First-principles data

formula	symmetry	case	theory	remark	result
ZB InP	-	defect pair of cadmium incorporated on the indium sublattice and silicon incorporated on the indium sublattice, charge 0, atom: P with 1 Si at 2.26 Å, 2 In at 2.60 Å and 1 Cd at 2.61 Å, 2.3 Å from the defect	PBEsol ΔSCF on r²SCAN geometries	such values missed their lab check, which had only other elements; one k-point can split like atoms by about 0.3 eV	core-level P 2p binding-energy shift (relative to the perfect crystal) 0.19 eV
zinc-blende GaP	F-43m	defect pair of silicon incorporated on the gallium sublattice and hydrogen in an interstitial position, charge 0, atom: P with 1 Si at 2.28 Å and 3 Ga at 2.37 to 2.38 Å, 2.3 Å from the defect	PBEsol ΔSCF on r²SCAN geometries	such values missed their lab check, which had only other elements; one k-point can split like atoms by about 0.3 eV	core-level P 2p binding-energy shift (relative to the perfect crystal) 0.13 eV
tetragonal HfSiO4	I41/amd	defect pair of phosphorus incorporated on the silicon sublattice and a vacant oxygen site, charge +1, atom: P with 3 O at 1.60 to 1.61 Å, part of the defect	r²SCAN ΔSCF	such values missed their lab check, which had only other elements	core-level P 2p binding-energy shift (relative to P on Si's site at charge +1) -1.91 eV; initial-state part of the P 2p shift (relative to P on Si's site at charge +1) -1.46 eV; final-state (screening) part of the P 2p shift (relative to P on Si's site at charge +1) -0.45 eV